Computed values

crystal & symmetry & case & theory & remark & result \\
\hline
bare tetragonal W$_2$N(001), of the β-Mo$_2$N type & - & ordered monolayer of the amine C18H39N (R-NH2 → RNH2*, R = octadecyl), 5.46 molecules/nm², 1 per cell & BEEF-vdW on rev-vdW-DF2 geometries & this kind of calculation missed its lab check; such changes were mostly too negative; its size may be too small, as electrons can leak through the layer & change in work function on coating -2.33 eV \\
Ni interstitial in a-AlN & - & most stable site in each amorphous cell, cell-averaged & PBEsol on r2SCAN geometries & not checked against measurements; a learned potential made the glass; charge or spin leaves the guest in some cells; inside a band & transition level above valence band (+3/+2) -0.76 eV \\
the reaction Ru(C6H6)* → Ru* + C6H6* on Al-terminated RuAl(100) precovered with 9.3 Al per nm² & - & 1.07 nm² cell & RPBE//rev-vdW-DF2 & only an estimate, as no saddle converged; it binds differently on the clean surface; the clean surface's value is doubtful & energy of the transition state less that on the clean surface, both relative to the gas -2.00 eV \\
transition state of the gas-phase protolysis Ru(MeCp)2 + HCOOH → Ru(HCOO)(MeCp) + MeCpH & - & singlet path; MeCpH: 1-methylcyclopentadiene & ωB97X-D3(BJ) & - & Ru-C distance (breaking bond) 2.19 Å; Ru-C Mayer bond order (breaking bond) 2.07; H-O distance (breaking bond) 1.83 Å; H-O Mayer bond order (breaking bond) 0.08; Ru-O distance (forming bond) 2.95 Å; Ru-O Mayer bond order (forming bond) 0.15 \\
α-Al2O3 & R-3c & Ga on Al's site next to Hf on Al's site, charge 0, spin 1/2, about C3 symmetry, nucleus: O with 3 Al at 1.85 to 2.00 Å and 1 Ga at 1.87 Å, 1.87 Å from the atom with the most spin, mean of 3 alike & PBEsol on HSE06 geometries & this charge is never the stable one & isotropic ¹⁷O hyperfine coupling a -41.0 MHz; axial ¹⁷O hyperfine coupling b (A∥ = a + 2b) -5.01 MHz; quadrupole coupling eQVzz/h of ¹⁷O 2.50 MHz; net spin on the atom (in its Voronoi cell) 0.032 electrons \\
Al$_{0.25}$Ga$_{0.75}$N/Si$_3$N$_4$ heterostructure formed on the polar surfaces of Al$_{0.25}$Ga$_{0.75}$N & - & N atom (bonded to 2 H at 1.01 to 1.04 Å and 2 Si at 1.77 to 1.93 Å; 4.1 Å from the defect's centre; 1.4 Å into the amorphous Si3N4 from the interface at the N face (000-1) of Al0.25Ga0.75N) at an N vacancy (charge +3; 3.7 Å into the amorphous Si3N4 from the interface at the N face (000-1) of Al0.25Ga0.75N) in a stack & PBEsol ΔSCF on HSE06 geometries & atoms' shifts narrowly missed their lab check; one small model of the interface; includes a wider rearrangement of the stack; atoms move off their sites; a bond of the stack has broken; includes this model's interface dipole & core-level N 1s binding-energy shift (relative to the mean line inside the Al0.25Ga0.75N without the defect) 3.25 eV; initial-state part of the N 1s shift (relative to the mean line inside the Al0.25Ga0.75N without the defect) 2.18 eV; final-state (screening) part of the N 1s shift (relative to the mean line inside the Al0.25Ga0.75N without the defect) 1.07 eV \\
V_N near the interface of SiO$_2$ and Si$_3$N$_4$, with SiO$_2$ on top & - & z = 1.1 Å into a-SiO$_2$ (z = 0 at interface 1), bonding neighbors: 3 Si & TASK & one site in one model; the defect moves or rebonds away from this site; its rebonding leaves an atom further out short of a bond; not converged with the cell's size; the same calculation in HSE06 missed its lab check & transition level above valence band of amorphous Si3N4 (+1/0) 1.49 eV; transition level above valence band of amorphous Si3N4 (0/-1) 2.76 eV \\
GaAs & - & Ir$_{Ga}$ defect, charge +1, spin 1/2, about C3v symmetry, nucleus: Ir with 4 As at 2.38 to 2.40 Å, part of the defect and with the most spin & HSE & transition-metal guests' couplings missed their lab check; sensitive to the k-mesh; much of the isotropic part may be the PAW potential's error; the PAW potential made test molecules' isotropic parts too large; the orbital term is left out, and may be large; the isotropic part lacks core polarization; in a test radical the isotropic part was over 25% off the all-electron value & principal ¹⁹³Ir hyperfine value (smallest in size) 12.3 MHz; principal ¹⁹³Ir hyperfine value (middle in size) -56.9 MHz; principal ¹⁹³Ir hyperfine value (largest in size) -56.9 MHz \\